DFT results

Ag2CaS2Se2Si (#5); HISS; atomic volume: 23 Å^3/atom
Al3As4Ga (#215); r²SCAN; atomic volume: 23 Å^3/atom